DFT results

| Crystal | Case | Method | Remark | Desorption energy of the gaseous product [eV] |
|---|---|---|---|---|
| OH-covered amorphous SiO₂ (4.1 nm⁻²) | etch step (*O)3Si(OH) + SF4(g) → (*O)3SiF + SF3(OH)(g) (SF4 replacing OH), starting geometry around one Si atom: Si-O bonds of 1.59, 1.61, 1.64 and 1.65 Å, in a cell of 1.45 nm² | HSE06-D3(BJ)//r2SCAN+rVV10 | not checked against measurements; a better way to the gas may need less; one patch of a glass that a learned potential made; one site of one small amorphous model; the surface is metastable, as it has a lower form | 0.23 |